Simulation summary

Calculations on a (11-20)-oriented surface of delafossite CuLaO2 (5.8 Å thick film) with HSE06 yield an electron affinity χ of 1.32 eV.

Calculations on a (100)-oriented surface of GaIn2P3 (Imm2) (6.1 Å thick film) with PBEsol yield an electron affinity χ of 4.76 eV.

With PBEsol, we obtain for the (100) surface of In5P4As (Imm2) (6.4 Å film) an electron affinity χ of 4.43 eV.

With r2SCAN, we obtain for a (010)-oriented surface of ordered In0.25Ga0.25Al0.5N (Cm) (6.5 Å thick film) an electron affinity χ of 3.75 eV.

With r2SCAN, we obtain for a (11-20)-oriented surface of CuPt-ordered In0.5Ga0.5Sb (4.5 Å thick film) an electron affinity χ of 3.77 eV.

With PW91, we obtain for the (001) surface of rock-salt MgSe (Fm-3m) (8.2 Å film) an electron affinity χ of 3.41 eV.

Calculations on a (10-10) film of Al6C3SeS2 (approximately 10 Å in thickness, {11-20}-oriented in the parent hexagonal frame, gallium in place of the outermost aluminum) with PBE yield an electron affinity χ of 3.45 eV.

Calculations on the (010) surface of Al2GaAs3 (Imm2) (6.1 Å film) with PBEsol yield an electron affinity χ of 4.88 eV.

Calculations on a sheet of BN (Fmm2) (2 layers) with rev-vdW-DF2 yield an electron affinity χ of 1.80 eV. In experiments on BN (cubic, F-43m), the electron affinity is -0.3 eV.

With PBE, we obtain for a (010)-oriented surface of ordered Sn0.5Ge0.5O2 (P21/c) (7.0 Å thick film) an electron affinity χ of 6.35 eV.

With r2SCAN, we obtain for a sheet of zirconium diselenide (ZrSe2) an electron affinity χ of 5.15 eV.

With PBE+D3(BJ), we obtain for a (11-20)-oriented surface of ordered Cd0.5Hg0.5Te (R3m) (9.2 Å thick film) an electron affinity χ of 3.84 eV.

Calculations on a sheet of InSbSeTe2 (R3m) (thickness 1 layer) with HSE06 (remark: doubtful) yield an electron affinity χ of 4.18 eV.

With PBEsol, we obtain for a sheet of TiAsCl (P3m1) (number of layers: 3) (remark: doubtful) an electron affinity χ of 4.59 eV.

Calculations on the (10-10) surface of NaBaBi (P-62m) (22.3 Å film) with HSE06@PBE yield an electron affinity χ of 2.18 eV.

With PW91, we obtain for a (11-20)-oriented surface of Ga2NP (P3m1) (3.6 Å thick film) an electron affinity χ of 3.10 eV.